Computed values

Crystal & Space group & System & Functional & Remark & Result & experimental value \\
\hline
chalcopyrite CdSnAs2 & I-42d & -0.8% biaxial strain in the (110) plane & HSEsol & - & computed band gap 0.21 eV & unstrained CdSnAs2 (chalcopyrite, I-42d): band gap 0.26 eV (298 K) \\
monoclinic Ag2GeHgSTe3 & Cm & - & r²SCAN & - & hole effective mass (harmonic mean over directions) 0.154 m₀; maximum phonon frequency at Γ (simulation cell) 362.0 cm⁻¹; mixing energy relative to Ag2HgGeS4 and Ag2HgGeTe4 in the I-42m structure 9.344 meV atom⁻¹ & - \\
orthorhombic AuInNi & Imma & - & HISS+SOC & - & average volume per atom 18.0 Å³/atom & - \\
Nb2O5 & C2/m & - & HSE & doubtful: it includes the strain energy of another functional's geometry & ΔH_f -2.67 eV atom⁻¹ & Nb2O5 (monoclinic): formation enthalpy -1897 kJ/mol (298 K) \\
rhombohedral MgSe2Zn & R3m & (0001) plane strained biaxially by +1.5% & optPBE-vdW & - & average volume per atom 26.0 Å³/atom & - \\
tetragonal Al3Cu2Mo & P4/mmm & - & EAM (force field) & doubtful: it relaxed to a cell whose proportions differ from the given one's by over 8% & minimum optical phonon frequency ω_min at the Γ point (imaginary modes negative) 69.34 cm⁻¹ & - \\
Mg3Rh2Cu & P4/mmm & - & GGA-PBEsol & - & electrical resistivity at 300 K 7.5 micro-ohm cm & - \\
rhombohedral As4HgIn4Te & R3m & - & r²SCAN & - & average volume per atom 29.8 Å³/atom & - \\